First-principles data

Within r²SCAN+rVV10 with HSE06 band edges, Rh on Al's site in GaAlSb2 (space group P-4m2) (an ordered alloy) (remark: spin-orbit coupling matters here, and is left out; less sure for a partly filled d or f shell; a lower state may be missing) is found to have a transition level above valence band (+1/0) of 0.42 eV, a transition level below conduction band (+1/0) of 0.68 eV, a transition level above valence band (0/-1) of 0.72 eV and a transition level below conduction band (0/-1) of 0.37 eV.
Re incorporated on the As sublattice in α-As2Se3 (site 4e (3 × Se, mean bond length 2.43 Å)) was studied in DD-RSH-CAM (remark: a lower state may be missing; spin-orbit coupling matters here, and is left out; less sure for a partly filled d or f shell; a charge may not be stable), where its transition level above valence band (+2/+1) equals 0.16 eV and its transition level below conduction band (+2/+1) equals 1.99 eV.
Within DFT (r2SCAN), Ta on Hf's site in HfZrO4 (space group Pc) (net spin 1 μB at charge -2 and 0 μB at charge -3) (remark: one charge is never the lowest (negative U); this method missed its lab check) is found to have a transition level above valence band (-2/-3) of 4.26 eV and a transition level below conduction band (-2/-3) of 0.21 eV.
Al_W–V_S complex in free-standing monolayer 2H-WS2 was studied in rev-vdW-DF2 (remark: such values missed their lab check), where its transition level above valence band (+1/0) equals 0.02 eV, its transition level below conduction band (+1/0) equals 1.85 eV, its transition level relative to the vacuum level (+1/0) equals -5.91 eV, its transition level above valence band (0/-1) equals 0.96 eV, its transition level below conduction band (0/-1) equals 0.91 eV and its transition level relative to the vacuum level (0/-1) equals -4.97 eV.